Simulation summary

crystal; space group; system; functional; B0 [GPa]; experiment
Li2PtH4; I4/mmm, #139; -; GGA-PBEsol; 36; -
TiAs; Fm-3m, #225; -; GGA-PBEsol; 128; -
PbSe; Fm-3m; on the lattice of SnSe; CHGNet 0.3.0 (machine-learned potential); 60; unstrained PbSe (Fm-3m): bulk modulus = 54.1 GPa (298 K)
SnSiO4; P2, #3; -; SevenNet-0 (machine-learned potential); 22; -
In2PSb; P3m1; -; MACE-MPA-0 (machine-learned potential); 50; -
Al6N3PAs2; Cm; -; PET-OMAD-S (machine-learned potential); 111; -
In4PN3; P-43m, #215; -; GGA-PBE; 98; -
Ag3Cu3Sn2; Pmm2, #25; -; MACE-MPA-0 (machine-learned potential); 79; -
rock-salt ScBi; -; -; SevenNet-0 (machine-learned potential); 53; -
fcc La; Fm-3m; -; GGA-PBEsol; 29; bulk modulus = 23.1 GPa (fcc)
fcc In; -; -; MACE-MPA-0 (machine-learned potential); 29; In (I4/mmm): bulk modulus = 41 GPa (298 K)
Li6CSe; P-6m2, #187; -; GGA-PBE; 35; -